Simulation summary

1. copper indium sulfide (CuInS2) in P3m1: DFT (r2SCAN) frequency of the lowest Γ-point optical mode (negative values denote imaginary frequencies) 43.39 cm^-1, mean κ_lat (T = 300 K) 4.902 W/(m K), lattice thermal conductivity perpendicular to the c axis at room temperature 6.089 W/(m K), average κ_L at room temperature (isotopically pure) 4.932 W/(m K) [measured: CuInS2 (chalcopyrite, I-42d): thermal conductivity 0.037 W/(cm K)]
2. CdCl6KSb in P312, -1% biaxial strain in the (0001) plane: DFT (r2SCAN) frequency of the lowest Γ-point optical mode (negative values denote imaginary frequencies) 29.66 cm^-1, ⟨ε_∞⟩ 3.084, long-wavelength index of refraction (isotropic average) 1.756, refractive index difference n_e − n_o -0.162
3. IrPt10Rh in C2/m, +3% biaxial strain in the (001) plane: DFT (PBEsol) frequency of the lowest Γ-point optical mode (negative values denote imaginary frequencies) 79.40 cm^-1
4. AgNi2AlO4 in I-42m, -1.2% biaxial strain in the (110) plane: DFT (PBEsol) frequency of the lowest Γ-point optical mode (negative values denote imaginary frequencies) 50.78 cm^-1
5. B2Ga2P3Sb in R3m: MACE-MPA-0 (machine-learned potential) frequency of the lowest Γ-point optical mode (negative values denote imaginary frequencies) 67.81 cm^-1
6. ordered Cd0.25Zn0.75Se0.5Te0.5 in R3m, +1.5% uniaxial strain along [11-20]: PET-OMat-S (machine-learned potential) frequency of the lowest Γ-point optical mode (negative values denote imaginary frequencies) 27.77 cm^-1
7. Al2B3N3P2 in R3m: DFT (r2SCAN) frequency of the lowest Γ-point optical mode (negative values denote imaginary frequencies) 70.41 cm^-1
8. ordered Cd0.25Hg0.5Zn0.25S in Cm, -1.5% uniaxial strain along [100]: DFT (PBEsol) frequency of the lowest Γ-point optical mode (negative values denote imaginary frequencies) 22.15 cm^-1
9. Ga3AlPAs3 in R3m, +2.4% biaxial strain in the (11-20) plane: GFN1-xTB (tight binding) frequency of the lowest Γ-point optical mode (negative values denote imaginary frequencies) 41.39 cm^-1
10. MnAlSn in Pnma, -1.6% biaxial strain in the (001) plane: hybrid DFT (HSE06) frequency of the lowest Γ-point optical mode (negative values denote imaginary frequencies) 104.2 cm^-1
11. AtCa2O6Rb in R-3: DFT (PBEsol) frequency of the lowest Γ-point optical mode (negative values denote imaginary frequencies) 62.76 cm^-1, ⟨ε_∞⟩ 3.695, long-wavelength index of refraction (isotropic average) 1.922
12. niobium diphosphide (NbP2) in C2/m, -0.5% biaxial strain in the (001) plane: PET-OMat-S (machine-learned potential) frequency of the lowest Γ-point optical mode (negative values denote imaginary frequencies) 147.0 cm^-1
13. PdY in Cmcm: DFT (r2SCAN) frequency of the lowest Γ-point optical mode (negative values denote imaginary frequencies) 91.73 cm^-1
14. SnZn2 in Fm-3m: DFT (r2SCAN) frequency of the lowest Γ-point optical mode (negative values denote imaginary frequencies) 108.0 cm^-1
15. ilmenite-type MgGeO3 in R-3, -1.5% biaxial strain in the (10-10) plane: DFT (r2SCAN) frequency of the lowest Γ-point optical mode (negative values denote imaginary frequencies) 209.4 cm^-1
16. MgO2Sr in P4/nmm: DFT (PBEsol) frequency of the lowest Γ-point optical mode (negative values denote imaginary frequencies) 66.12 cm^-1, ⟨ε_∞⟩ 3.666, long-wavelength index of refraction (isotropic average) 1.915, refractive index difference n_e − n_o 0.072
17. RbLiSnCl6 in P312: PET-OMat-S (machine-learned potential) frequency of the lowest Γ-point optical mode (negative values denote imaginary frequencies) 45.22 cm^-1
18. Cd2MgHg2ZnS6 in Cm, -3% biaxial strain in the (001) plane, other dimensions held: DFT (PBEsol) frequency of the lowest Γ-point optical mode (negative values denote imaginary frequencies) 14.06 cm^-1
19. CdPbSSe in P3m1: DFT (r2SCAN) frequency of the lowest Γ-point optical mode (negative values denote imaginary frequencies) 37.68 cm^-1, mean κ_lat (T = 300 K) 2.479 W/(m K), lattice thermal conductivity perpendicular to the c axis at room temperature 2.735 W/(m K), average κ_L at room temperature (isotopically pure) 2.499 W/(m K)
20. AgAl2CuSe4 in I-42m: BEEF-vdW frequency of the lowest Γ-point optical mode (negative values denote imaginary frequencies) 50.48 cm^-1
21. ordered Mg0.25Zn0.75S0.5Te0.5 in R3m: PET-OMAD-S (machine-learned potential) frequency of the lowest Γ-point optical mode (negative values denote imaginary frequencies) 27.41 cm^-1
22. Ca3GaZn2 in P4/mmm, +1% biaxial strain in the (100) plane: DFT (PBEsol) frequency of the lowest Γ-point optical mode (negative values denote imaginary frequencies) 83.76 cm^-1
23. SSeTe4Zn6 in I222, -2.4% biaxial strain in the (010) plane, other dimensions held: hybrid DFT (HSE06) frequency of the lowest Γ-point optical mode (negative values denote imaginary frequencies) 47.02 cm^-1
24. Cs2I4Se in I4/mmm, +2.4% biaxial strain in the (001) plane, other dimensions held: hybrid DFT (HSE06) frequency of the lowest Γ-point optical mode (negative values denote imaginary frequencies) 19.73 cm^-1
25. Ge3PbSi3Sn in Pm: GAM frequency of the lowest Γ-point optical mode (negative values denote imaginary frequencies) 49.29 cm^-1
26. Ga6InP4Sb3 in Cm: MACE-MPA-0 (machine-learned potential) frequency of the lowest Γ-point optical mode (negative values denote imaginary frequencies) 44.87 cm^-1
27. HfSe6TiZr in P312, at 2 GPa: rVV10 frequency of the lowest Γ-point optical mode (negative values denote imaginary frequencies) 61.62 cm^-1
28. 27R-SiC in R3m: DFT (r2SCAN) frequency of the lowest Γ-point optical mode (negative values denote imaginary frequencies) 103.3 cm^-1, ⟨ε_∞⟩ 6.616, long-wavelength index of refraction (isotropic average) 2.572, refractive index difference n_e − n_o 0.046 [measured: SiC (hexagonal, P63mc): refractive index 2.57 (single crystal, at 2000 nm, 298 K); SiC (phase not stated): electronic permittivity 6.7 (table mostly at 300 K); SiC (α (4H or 6H)): size of the birefringence 0.043 (single crystal, at 589 nm)]
29. AgAlTi in P63/mmc: MACE-MPA-0 (machine-learned potential) frequency of the lowest Γ-point optical mode (negative values denote imaginary frequencies) 71.92 cm^-1
30. SSbTe in C2/m, on the lattice of BiTeS: DFT (PBEsol) frequency of the lowest Γ-point optical mode (negative values denote imaginary frequencies) 10.83 cm^-1
31. BiCaIO2 in I4mm: DFT (r2SCAN) frequency of the lowest Γ-point optical mode (negative values denote imaginary frequencies) 50.04 cm^-1
32. Nb8AsP7 in Cmm2, at 12 GPa: DFT (r2SCAN) frequency of the lowest Γ-point optical mode (negative values denote imaginary frequencies) 95.45 cm^-1